ZnMgTeSe in R3m, neutral vacancy on the Zn sublattice, Zn-rich; r2SCAN+rVV10; unrelaxed formation energy: 3.23 eV
IrV2B2 in Pnnm, neutral vacancy on the Ir sublattice, Ir-rich; r2SCAN meta-GGA; unrelaxed formation energy: 3.03 eV; change of net moment: 0.0 μB
Nb2BaO6 in Pbam, neutral vacancy on the Nb sublattice, Nb-rich; r2SCAN meta-GGA; unrelaxed formation energy: 18.93 eV; change of net moment: 1 μB
MgSrSi in Pnma, neutral vacancy on the Mg sublattice, Mg-rich; r2SCAN meta-GGA; unrelaxed formation energy: 1.94 eV; change of net moment: 0.0 μB